Calculated properties

Calculations on CsO$_{12}$Se$_{2}$Ta$_{3}$ [#164] (on the r2SCAN structure) with PBE0 yield a theoretical smallest direct gap of 4.94 eV.
Calculations on KInS<sub>2</sub> [C2/c] with vdW-DF-cx yield a theoretical smallest direct gap of 2.15 eV.